Simulation summary

the gas-phase dissociative electron attachment e⁻ + IrCp(CO) → IrCp⁻ + CO | CCSD(T)//ωB97X-D3(BJ) (remark: not checked against measurements; a ground state's spin is unsure) | thermochemical threshold at 0 K: 1.60 eV
the gas-phase dissociative ionization e⁻ + PdH(hfac) → PdH⁺ + hfac + 2 e⁻, hfac: hexafluoroacetylacetonato | B2GP-PLYP-D3(BJ)//ωB97X-D3(BJ) (remark: not checked against measurements) | thermochemical threshold at 0 K: 11.67 eV
the gas-phase dissociative electron attachment e⁻ + TeMe(OSiMe3) → Te(OSiMe3)⁻ + CH3 | B2GP-PLYP-D3(BJ)//ωB97X-D3(BJ) (remark: not checked against measurements) | thermochemical threshold at 0 K: 0.22 eV
the gas-phase ion-pair formation e⁻ + CoCp(CO)(thf) → CoCp(thf)⁻ (as loosely held pieces) + CO⁺ + e⁻, thf: tetrahydrofuran | PBE0-D3(BJ)//ωB97X-D3(BJ) (remark: not checked against measurements; a ground state's spin is unsure) | thermochemical threshold at 0 K: 15.61 eV
gas-phase dissociative electron attachment e⁻ + LaCp2(SiH3) → LaCp2 + SiH3⁻ | r2SCAN-D4//ωB97X-D3(BJ) (remark: not checked against measurements) | thermochemical threshold at 0 K: 1.10 eV
gas-phase ion-pair dissociation e⁻ + MoCl₄Br → MoCl₄⁺ + Br⁻ + e⁻ | CCSD(T)//ωB97X-D3(BJ) (remark: not checked against measurements; some of this molecule's thresholds have a large triples correction) | thermochemical threshold at 0 K: 6.80 eV
gas-phase dissociative ionization e⁻ + SnHEt3 → SnHEt2 + C2H5⁺ + 2 e⁻ | CCSD(T)//ωB97X-D3(BJ) (remark: not checked against measurements) | thermochemical threshold at 0 K: 10.89 eV
gas-phase dissociative electron attachment e⁻ + Zr(tBu)(OMe)3 → Zr(OMe)3⁻ + tBu | r2SCAN-D4//ωB97X-D3(BJ) (remark: not checked against measurements) | thermochemical threshold at 0 K: 2.16 eV
gas-phase dissociative ionization e⁻ + YEt2(NH2) → YEt(NH2) + C2H5⁺ + 2 e⁻ | PBE0-D3(BJ)//ωB97X-D3(BJ) (remark: not checked against measurements) | thermochemical threshold at 0 K: 10.76 eV
the gas-phase dissociative electron attachment e⁻ + WCl5(NMe3) → WCl5⁻ + NMe3 | ωB97M-V//ωB97X-D3(BJ) (remark: not checked against measurements) | thermochemical threshold at 0 K: -2.47 eV
dissociative electron attachment to gas-phase NbCl₅(C₂H₄) yielding Cl⁻ and NbCl₄(C₂H₄) | ωB97M-V//ωB97X-D3(BJ) (remark: not checked against measurements) | thermochemical threshold at 0 K: -0.91 eV
gas-phase dissociative electron attachment e⁻ + ScPhCl2 → ScPhCl + Cl⁻ | ωB97M-V//ωB97X-D3(BJ) (remark: not checked against measurements) | thermochemical threshold at 0 K: 1.65 eV
gas-phase dissociative ionization e⁻ + ZnEt(NMe2) → ZnEt + NMe2⁺ (rearranged) + 2 e⁻ | CCSD(T)//ωB97X-D3(BJ) (remark: not checked against measurements) | thermochemical threshold at 0 K: 8.86 eV
gas-phase dissociative ionization e⁻ + Ru(NMe2) → Ru + NMe2⁺ (rearranged) + 2 e⁻ | PBE0-D3(BJ)//ωB97X-D3(BJ) (remark: not checked against measurements; an atom's spin-orbit lowering may be too small) | thermochemical threshold at 0 K: 8.08 eV
gas-phase dissociative ionization e⁻ + CoCp(C2Me2) → CoCp + MeC≡CMe⁺ + 2 e⁻, C2Me2: 2-butyne | r2SCAN-D4//ωB97X-D3(BJ) (remark: not checked against measurements; a ground state's spin is unsure) | thermochemical threshold at 0 K: 11.46 eV
the gas-phase ion-pair formation e⁻ + Co(acac)(C4H6) → Co(acac)⁻ + 1,3-C4H6⁺ + e⁻, acac: acetylacetonato, ligand: butadiene | PBE0-D3(BJ)//ωB97X-D3(BJ) (remark: not checked against measurements) | thermochemical threshold at 0 K: 10.31 eV